First-principles data

O-adsorbed InP(110) (θ = 2.0 O/nm², initially adsorbate-free surface) (1.47 nm² cell) was studied in r²SCAN+rVV10 (remark: a rebuilt layer, which a real surface needn't reach; from a provisional projection), where its average In-P back-bond ICOHP before surface modification (bonds that stay intact, surface In that receives 2 added O) equals -4.81 eV and its mean ICOHP per intact In–P back bond in the modified surface, surface In carrying 2 added O equals -4.54 eV.